Computed values

Within DFT-LDA, NiFe in R-3m is found to have a density of states within about 0.2 eV of the Fermi level of 1.169 states/eV per atom, a mean Fermi velocity of 3.098 10⁵ m/s, a spin polarisation near the Fermi level of -23.27 % and a largest spin moment on one atom of 2.185 μB. In the lab, Fe0.5Ni0.5 (alloy, Fm-3m) shows an ordered moment of 2.6 μB (for Fe, neutron diffraction and magnetometry).
elemental iron in #225 was studied in DFT-LDA (remark: doubtful), where its density of states within about 0.2 eV of the Fermi level equals 1.569 states/eV per atom, its mean Fermi velocity equals 3.890 10⁵ m/s, its shear modulus (Hill average) equals 199.6 GPa, its Young's modulus (Hill average) equals 501.7 GPa, its elastic constant C11 equals 505.0 GPa and its elastic constant C12 equals 263.4 GPa. In the lab, Fe (bcc, Im-3m) shows a shear modulus of 83 GPa and a Young's modulus of 197 GPa.